Compound	Functional	Energy from the start [eV]
Si: silicon with 2 O added, structure 278ebb	PBEsol	-0.39